We ran r2SCAN+U on tetragonal Ba2SnVO6 in I4/mmm and found that its shortest V–O bond length is 1.87 Å, its shortest Sn–O bond length is 2.06 Å and its shortest Ba–O bond length is 2.85 Å.
We ran r2SCAN on monoclinic Ba6Ag2AuO in P2_1/c and found that its shortest Ba–O bond length is 2.74 Å, its shortest Ba–Au bond length is 3.22 Å and its shortest Ba–Ag bond length is 3.39 Å.
When Sr2LaCu4O8 in Cmmm is calculated with r2SCAN, the shortest Cu–O bond length is 1.80 Å, the shortest La–O bond length is 2.50 Å and the shortest Sr–O bond length is 2.73 Å.
We ran r2SCAN on monoclinic KNaBe2F6 in C2/c and found that its shortest Be–F bond length is 1.51 Å, its shortest Na–F bond length is 2.27 Å and its shortest K–F bond length is 2.66 Å.
When orthorhombic MnTh3N6 in Cmc2_1 is calculated with r2SCAN, the shortest Mn–N bond length is 1.72 Å and the shortest Th–N bond length is 2.28 Å.
We ran r2SCAN+rVV10 on rhombohedral Ag3TeSe3Br in R3m and found that its shortest Te–Se bond length is 2.54 Å, its shortest Ag–Se bond length is 2.60 Å and its shortest Ag–Br bond length is 2.81 Å.
We ran r2SCAN on tetragonal Co2Ga in I4/mmm and found that its first-neighbor distance r(Co–Co) is 2.41 Å and its shortest Co–Ga bond length is 2.52 Å.
When Hf2NiPt in Amm2 is calculated with r2SCAN, the shortest Hf–Ni bond length is 2.66 Å and the shortest Hf–Pt bond length is 2.73 Å.
When orthorhombic GaSeCl in Pnnm is calculated with r2SCAN+rVV10, the shortest Ga–Cl bond length is 2.16 Å and the shortest Ga–Se bond length is 2.43 Å.
When orthorhombic TaWIr2 in Pmma is calculated with r2SCAN, the first-neighbor distance r(W–W) is 2.70 Å, the shortest W–Ir bond length is 2.71 Å and the shortest Ta–Ir bond length is 2.76 Å.
When tetragonal YAuBi2 in I4/mmm is calculated with r2SCAN+rVV10, the shortest Au–Bi bond length is 2.98 Å, the shortest Y–Au bond length is 3.20 Å and the first-neighbor distance r(Bi–Bi) is 3.24 Å.
We ran r2SCAN on cubic TiMo2Al in F-43m and found that its first-neighbor distance r(Mo–Mo) is 2.72 Å, its shortest Ti–Al bond length is 2.72 Å and its shortest Ti–Mo bond length is 2.72 Å.